Simulation summary

compound	functional	remark	total-energy difference, adatom at the base of the step minus adatom on the terrace [eV]
single Cu adatom at an Ta-substituted A-type step of Cu(111), with every second edge atom replaced by Ta	RPBE	the added element's arrangement is assumed	-0.815
single Ru adatom at a close-packed step of Ir(100)	RPBE	functionals disagree on its spin	-0.256